Simulation summary

Calculations on Ga on Zr's site next to Sc on Zr's site in monoclinic ZrO2 (P21/c) (charge -1, spin 1/2, about C1 symmetry, nucleus: O with 3 Zr at 2.05 to 2.20 Å, 2.73 Å from the atom with the most spin) with r2SCAN on HSE06 geometries (remark: this charge is never the stable one) yield a net unpaired spin inside the atomic Voronoi polyhedron of 0.058 electrons.
With transition-state theory on rev-vdW-DF2 with r2SCAN+rVV10's prefactor, we obtain for a single Zn atom adsorbed on clean GaAs(110) (remark: the same calculation in r2SCAN+rVV10 missed its lab check on barriers) a per-path rate constant for hopping in the direction with the second-lowest barrier at 25 °C of 13000 s⁻¹, a per-path rate constant for hopping in the direction with the second-lowest barrier at 100 °C of 990000 s⁻¹, a per-path rate constant for hopping in the direction with the second-lowest barrier at 250 °C of 1.3e+08 s⁻¹ and a per-path rate constant for hopping in the direction with the second-lowest barrier at 400 °C of 2e+09 s⁻¹.
With RPBE//rev-vdW-DF2, we obtain for dissociation of adsorbed Si₃H₈ into SiH₃SiH₂SiH₂* and H* on Si-terminated TaSi₂(101̄2) bearing 3.9 N(CH₃)₂ per nm² (1.53 nm² cell) (remark: an adsorbed state may be short-lived; it may split as it lands; the surface itself rearranges; the layer rearranges into a higher form than its reference, and a lower one may exist; the reactant is unbound in this method, so this means little) a reaction barrier measured from the adsorbed reactant of 1.93 eV.
Calculations on Al on the B site in h-boron nitride (P6₃/mmc) (net spin 0 μB at charge 0 and 1 μB at charge -1) with DFT-r2SCAN (remark: one charge is never the lowest (negative U); this method missed its lab check) yield an acceptor ionization energy (−1/0) of 4.56 eV and a (−1/0) level's depth below the conduction band minimum of 0.22 eV.